We ran DFT (r2SCAN) on YIrCuIn (F-43m) and found that its magnetic moment is 0.00 μB/atom.
We ran DFT (r2SCAN) on Hf3N4 (Imma) and found that its magnetic moment is 0.00 μB/atom.
When ZrNTe (R-3m) is calculated with DFT (r2SCAN), the magnetic moment is 0.00 μB/atom.
We ran DFT (r2SCAN) on MgAlBO4 (P21) and found that its magnetic moment is 0.00 μB/atom.
We ran r2SCAN+rVV10 on Li6PbZnF12 (R-3) and found that its magnetic moment is 0.00 μB/atom.
When ordered SiSe₀.₅S₁.₅ (C2/c) is calculated with DFT (r2SCAN), the magnetic moment is 0.00 μB/atom.
We ran r2SCAN+rVV10 on UNF₃ (R-3c) and found that its magnetic moment is 0.00 μB/atom.
When Bi₂O₂(SO₄) (C2/c) is calculated with hybrid DFT (HSE06), the magnetic moment is 0.00 μB/atom.
We ran HSE06+D3 on Tl₃In₅(OH)₁₆F₈ (P-1) and found that its magnetic moment is 0.00 μB/atom.
We ran DFT (PBEsol) on Ca₆NiGe₅ (P2₁/m) and found that its magnetic moment is 0.00 μB/atom.
We ran DFT (r2SCAN) on Ca₂Y₂CuAu₃Si₄ (P-3m1) and found that its magnetic moment is 0.00 μB/atom.
When Ba7Cu8PtSi16O48 (P1) is calculated with hybrid DFT (HSE06) (remark: the magnetic order is undecided), the magnetic moment is 0.03 μB/atom.
We ran r2SCAN+rVV10 on BaTa₁₀W₁₂As₄ (P4/mmm) and found that its magnetic moment is 0.00 μB/atom.
We ran DFT (r2SCAN) on ZnSiP₂ (Pna2₁) and found that its magnetic moment is 0.00 μB/atom.
We ran r2SCAN+rVV10 on Li₃SbSe₄ (Pmn2₁) and found that its magnetic moment is 0.00 μB/atom.
We ran r2SCAN+U on Co7CrAs16O48 (C2/m) and found that its magnetic moment is 0.01 μB/atom.